First-principles data

When a (10-10) film of ScAuSn (about 8 Å thick (on the ordered crystal's own axes), with Ag for the outermost Au) is calculated with mBEEF, the work function is 4.46 eV.
We ran DFT (LDA) on orthorhombic copper metagermanate (remark: not the ground state; doubtful: the moment doesn't fit the electron count, so bands are partly filled on this k-mesh) and found that its computed gap between filled and empty levels is 0.000 eV.